Task: estimate the DFT (r2SCAN) result for Ag5 Zr1 (C2/m).
Answer: lattice parameter along the a axis 9.782 angstrom, cell parameter along the b axis 2.931 angstrom and unit cell dimension c 8.356 angstrom

Task: estimate the HISS result for an Ag2 Al1 Te3(010) slab (Cc) (13.3 Å film).
Answer: work function Φ 6.1 eV

Q: What does DFT (r2SCAN) give for the (100) surface of NbW4Mo (C2/m) (7.8 Å film)?
A: The work function Φ is 4.4 eV.

Q: What does DFT (r2SCAN) give for La2PdAl6 (P-3m1)?
A: The lattice parameter along the a axis is 6.056 angstrom, the unit cell dimension c is 5.873 angstrom, the density ρ is 4.862 g cm⁻³, the mean nearest-neighbor separation is 2.723 angstrom and the shortest interatomic distance is 2.594 angstrom.